crystal  symmetry  theory  result
monoclinic CeZnB5O10  P2_1/c  hybrid DFT (HSE06)  calculated minimum direct band gap 4.70 eV
kesterite Cu2BeSnSe4  -  DFT (r2SCAN)  average Bader volume of Cu 15.2 Å³; average Bader volume of Be 2.5 Å³; average Bader volume of Sn 21.2 Å³; average Bader volume of Se 29.5 Å³
hexagonal BaRh2In9  P6/mmm  DFT (r2SCAN)  second-order elastic constant C11 114 GPa; second-order elastic constant C12 57.3 GPa; second-order elastic constant C13 38.0 GPa; second-order elastic constant C33 90.7 GPa; second-order elastic constant C44 37.9 GPa
orthorhombic CaRh2In5  Immm  DFT (r2SCAN)  R at λ = 450 nm 47 %; R at λ = 550 nm 61 %; R at λ = 633 nm 63 %; R at λ = 650 nm 63 %